[DFT-r2SCAN] ordered MgTiIrIn0.5Al0.5 in P-4m2 (remark: doubtful: two programs disagree under PBEsol): average electron effective mass = 2.23 m0
[DFT-PBEsol] NbRh2Zn in I4/mmm, +5.4% shear strain between [001] and [110]: reflectance at 589 nm = 57.13 %, refractive index at 589 nm = 4.747, extinction coefficient κ (λ = 589 nm) = 3.357, refractive index at 193 nm = 1.014